First-principles data

According to DFT-r2SCAN, N impurity at the (10-12) symmetric tilt boundary with [1-210] tilt axis in hexagonal close-packed Ru (one impurity atom per 0.69 nm²) (remark: only its sign was checked against measurements) has a free-surface minus interface segregation energy per solute atom (Rice-Wang, negative = embrittling), with the most stable site on either fracture surface of -1.68 eV and a work of separation with solute minus that without, per area (solute at the most stable site of either fracture surface) of -0.39 J/m².

At the DFT-r2SCAN level, interstitial C at the metastable form of the coincidence interface of NiAl(110) with N-terminated wurtzite AlN(000-1) (one solute atom per 0.93 nm², matched at 8:11 surface cells, rotated by 12.4°, AlN strained by 3.7% and -2.7%) (remark: this method missed its lab check; an idealized interface, with no sites tried inside the AlN; the clean interface may be only metastable; the conductor would break within itself first; the fracture surfaces are metastable) shows a Rice-Wang embrittlement energy per solute atom, signed negative for embrittlers and positive for cohesion enhancers, solute ending up on the NiAl fracture surface of -0.03 eV and a change in work of separation per unit area, solute on the NiAl fracture surface of -0.01 J/m².

At the DFT-r2SCAN level, B in an interstitial site at the commensurate RuAl(110)/TaN(0001) interface, TaN in the WC-type structure with Ta termination (area per solute 1.51 nm², supercell with 6:10 surface cells, rotation angle 24.7°, in-plane strains in TaN of 1.6% and -0.5%) (remark: this method missed its lab check; an idealized interface, with no sites tried inside the TaN; its electronic state is unsure; the host has moments that may be an artifact; the conductor would break within itself first) shows a Rice-Wang embrittlement energy per solute atom, signed negative for embrittlers and positive for cohesion enhancers, solute ending up on the TaN fracture surface of -0.25 eV and a change in work of separation per unit area, solute on the TaN fracture surface of -0.03 J/m².

According to DFT-r2SCAN, In at the coincidence interface of Cu(111) with N-terminated WC-type TaN(0001) (one solute atom per 0.66 nm², matched at 4:3 surface cells, rotated by 30°, TaN strained by -0.6% and -0.6%) (remark: this method missed its lab check; an idealized interface, with no sites tried inside the TaN; the fracture surfaces are metastable) has a Δ(2γ_int) per solute atom in the Rice-Wang model, solute on the Cu fracture surface (negative = embrittling) of -1.24 eV and an areal change in interface separation energy caused by the solute, solute left on the Cu surface of -0.30 J/m².

At the DFT-r2SCAN level, interstitial N at the coincidence interface of B20 CoSi(001) with bcc Ta(110) (areal solute density 1/1.15 nm⁻², commensurate 6:15 surface cells, θ = 1°, ε(Ta) = 2.7%, -3.2%) (remark: this method missed its lab check; an idealized interface, with no sites tried inside the Ta; the host has moments that may be an artifact; the interface was relaxed in a higher electronic state; the conductor would break within itself first) shows a Δ(2γ_int) per solute atom in the Rice-Wang model, solute on the Ta fracture surface (negative = embrittling) of -1.09 eV and an areal change in interface separation energy caused by the solute, solute left on the Ta surface of -0.15 J/m².

At the DFT-PBEsol level, Al substituting for Co at the coincidence interface of Si-terminated CoSi2(111) with N-terminated WC-type TaN(0001) (one solute atom per 0.86 nm², matched at 7:12 surface cells, rotated by 10.9°, TaN strained by -2.2% and -2.2%) (remark: the same calculation in r2SCAN missed its lab check; an idealized interface, with no sites tried inside the TaN; a lower structure may exist; the clean interface may be only metastable; the conductor would break within itself first; the fracture surfaces are metastable) shows a Rice-Wang embrittlement energy per solute atom, signed negative for embrittlers and positive for cohesion enhancers, solute ending up on the CoSi2 fracture surface of 0.52 eV.

At the DFT-PBEsol level, O interstitial at the Σ5 (210)[001] symmetric tilt grain boundary in CsCl-type RuAl (one impurity atom per 1.19 nm²) (remark: not checked against measurements) shows a Rice-Wang ΔW_sep per solute, no solute migration to a better surface site after cleavage (< 0 embrittling) of -1.48 eV.

According to DFT-r2SCAN, interstitial nitrogen at the coincidence boundary between the (110) face of tetragonal MoSi2 and the Ti-terminated TiN(111) surface (area per solute 0.71 nm², supercell with 4:9 surface cells, rotation angle 0.1°, in-plane strains in TiN of 0.9% and 0.6%) (remark: this method missed its lab check; an idealized interface, with no sites tried inside the TiN; the conductor would break within itself first) has a Rice-Wang embrittlement energy per solute atom, signed negative for embrittlers and positive for cohesion enhancers, solute ending up on the TiN fracture surface of -1.98 eV and a change in work of separation per unit area, solute on the TiN fracture surface of -0.45 J/m².

According to DFT-PBEsol, P segregated at the Σ9 (114)[1-10] symmetric tilt grain boundary in fcc Rh (one impurity atom per 1.23 nm²) (remark: only its sign in r2SCAN was checked against measurements; the fracture surfaces are metastable) has a Rice-Wang ΔW_sep per solute, no solute migration to a better surface site after cleavage (< 0 embrittling) of -0.69 eV.

According to RPBE, nitrogen at the coincidence-lattice interface between the (110) face of Mo and the (0001) face of Ru (areal solute density 1/1.05 nm⁻², commensurate 15:16 surface cells, θ = 24.7°, ε(Ru) = 3%, 0.9%) (remark: the same calculation in r2SCAN missed its lab check; an idealized interface, with no sites tried inside the Ru) has a Δ(2γ_int) per solute atom in the Rice-Wang model, solute on the Ru fracture surface (negative = embrittling) of -1.22 eV.

At the DFT-PBEsol level, Ru at the Cu(111)/β-Si3N4(0001) coincidence interface (area per solute 0.50 nm², supercell with 9:1 surface cells, rotation angle 0°, in-plane strains in Si3N4 of -0.3% and -0.3%) (remark: the same calculation in r2SCAN missed its lab check; an idealized interface, with no sites tried inside the Si3N4; the conductor would break within itself first; the fracture surfaces are metastable) shows a Δ(2γ_int) per solute atom in the Rice-Wang model, solute on the Cu fracture surface (negative = embrittling) of 0.51 eV.

At the RPBE level, Zn substituting for Sc at the Σ5 (210)[001] symmetric tilt grain boundary in L12 Al3Sc (one solute atom per 1.12 nm²) (remark: not checked against measurements) shows a free-surface minus interface segregation energy per solute atom (Rice-Wang, negative = embrittling), with the most stable site on either fracture surface of -0.17 eV.

According to DFT-PBEsol, Cu at the coincidence interface of Rh(111) with Ti-terminated TiN(111) (one solute atom per 1.00 nm², matched at 16:13 surface cells, rotated by 13.9°, TiN strained by -0.4% and -0.4%) (remark: the same calculation in r2SCAN missed its lab check; an idealized interface, with no sites tried inside the TiN; the conductor would break within itself first) has a Rice-Wang embrittlement energy per solute atom, signed negative for embrittlers and positive for cohesion enhancers, solute ending up on the TiN fracture surface of 0.07 eV.

At the DFT-PBEsol level, C at the Σ7 (321)[-111] symmetric tilt grain boundary in bcc W (one solute atom per 0.94 nm²) (remark: only its sign in r2SCAN was checked against measurements) shows a free-surface minus interface segregation energy per solute atom (Rice-Wang, negative = embrittling), with the most stable site on either fracture surface of 0.20 eV.

At the DFT-r2SCAN level, Al substituting for Si at the coincidence interface of C54 TiSi2(001) with Ru(0001) (one solute atom per 0.79 nm², matched at 1:3 surface cells, rotated by 29.9°, Ru strained by 2% and 1.4%, with a the shortest axis and c the longest) (remark: this method missed its lab check; an idealized interface, with no sites tried inside the Ru; the conductor would break within itself first) shows a Δ(2γ_int) per solute atom in the Rice-Wang model, solute on the Ru fracture surface (negative = embrittling) of -0.21 eV and an areal change in interface separation energy caused by the solute, solute left on the Ru surface of -0.04 J/m².

According to RPBE, Mn segregated at the Σ5 (210)[001] symmetric tilt grain boundary in bcc Mo (one impurity atom per 0.89 nm²) (remark: only its sign in r2SCAN was checked against measurements; the fracture surfaces are metastable) has a Rice-Wang ΔW_sep per solute, no solute migration to a better surface site after cleavage (< 0 embrittling) of -0.29 eV.

At the RPBE level, interstitial carbon at the coincidence boundary between the (110) face of tetragonal WSi2 and the N-terminated TiN(111) surface (area per solute 0.71 nm², supercell with 4:9 surface cells, rotation angle 0.2°, in-plane strains in TiN of 1.2% and 0.4%) (remark: the same calculation in r2SCAN missed its lab check; an idealized interface, with no sites tried inside the TiN) shows a Rice-Wang embrittlement energy per solute atom, signed negative for embrittlers and positive for cohesion enhancers, solute ending up on the WSi2 fracture surface of -0.51 eV.

According to DFT-r2SCAN, interstitial F at the coincidence interface of B20 CoSi(001) with Ta-terminated WC-type TaN(0001) (area per solute 1.54 nm², supercell with 8:21 surface cells, rotation angle 0°, in-plane strains in TaN of -0.5% and -1.5%) (remark: this method missed its lab check; an idealized interface, with no sites tried inside the TaN; may not be fully relaxed; the host has moments that may be an artifact; the interface was relaxed in a higher electronic state; the conductor would break within itself first) has a Rice-Wang embrittlement energy per solute atom, signed negative for embrittlers and positive for cohesion enhancers, solute ending up on the CoSi fracture surface of -2.32 eV and a change in work of separation per unit area, solute on the CoSi fracture surface of -0.24 J/m².

According to RPBE, Cl at the Rh(111)/α-quartz SiO2(0001) coincidence interface with O-terminated SiO2 (area per solute 0.81 nm², supercell with 13:4 surface cells, rotation angle 13.9°, in-plane strains in SiO2 of -1.5% and -1.5%) (remark: the same calculation in r2SCAN missed its lab check; an idealized interface, with no sites tried inside the SiO2; a lower, rearranged form isn't counted; the fracture surfaces are metastable; the bare oxygen-rich face may have a lower form) has a Δ(2γ_int) per solute atom in the Rice-Wang model, solute on the Rh fracture surface (negative = embrittling) of -3.17 eV.

According to RPBE, boron interstitial solute in the (103)[010] symmetric tilt grain boundary of MoSi2 with the C11b structure (one impurity atom per 0.99 nm²) (remark: not checked against measurements) has a Rice-Wang ΔW_sep per solute, no solute migration to a better surface site after cleavage (< 0 embrittling) of -1.48 eV.

According to RPBE, B solute atom at the Σ3 (111) symmetric tilt grain boundary about [1-10] in fcc Cu (one impurity atom per 0.66 nm²) (remark: only its sign in r2SCAN was checked against measurements) has a Rice-Wang ΔW_sep per solute, no solute migration to a better surface site after cleavage (< 0 embrittling) of -0.23 eV.

According to DFT-r2SCAN, Al solute atom at the Σ3 (111) symmetric tilt grain boundary about [1-10] in fcc Ir (one impurity atom per 0.77 nm²) (remark: only its sign was checked against measurements) has a free-surface minus interface segregation energy per solute atom (Rice-Wang, negative = embrittling), with the most stable site on either fracture surface of -0.21 eV and a work of separation with solute minus that without, per area (solute at the most stable site of either fracture surface) of -0.04 J/m².

According to DFT-PBEsol, Mo substituting for Ni at the (110) twin boundary in MnP-type NiSi (one solute atom per 0.68 nm²) (remark: not checked against measurements; the fracture surfaces are metastable) has a free-surface minus interface segregation energy per solute atom (Rice-Wang, negative = embrittling), with the most stable site on either fracture surface of 0.03 eV.

At the DFT-PBEsol level, interstitial N at the metastable form of the coincidence interface of tetragonal MoSi2(110) with O-terminated α-quartz SiO2(0001) (area per solute 1.59 nm², supercell with 9:7 surface cells, rotation angle 19°, in-plane strains in SiO2 of 4.4% and 4%) (remark: the same calculation in r2SCAN missed its lab check; an idealized interface, with no sites tried inside the SiO2; the partner has distorted; the clean interface may be only metastable; the conductor would break within itself first; the fracture surfaces are metastable; the bare oxygen-rich face may have a lower form) shows a Rice-Wang embrittlement energy per solute atom, signed negative for embrittlers and positive for cohesion enhancers, solute ending up on the MoSi2 fracture surface of 0.29 eV.